When an O atom (bonded to 2 In and 1 Ga; 3.93 Å from the defect) at an O vacancy (charge +2; the missing O was bonded to 2 Ga and 1 Zn; nearest metals Zn at 2.3 Å, Ga at 2.5 Å, Ga at 2.7 Å, In at 3.3 Å and Ga at 3.8 Å) in low-density amorphous structure of InGaZnO4 at 5.24 grams per cubic centimetre is calculated with HSE06 on r2SCAN geometries (remark: such values missed their lab check; a learned potential made the glass; includes a lasting rearrangement of the glass), the ¹⁷O quadrupolar coupling constant C_Q is 5.76 MHz.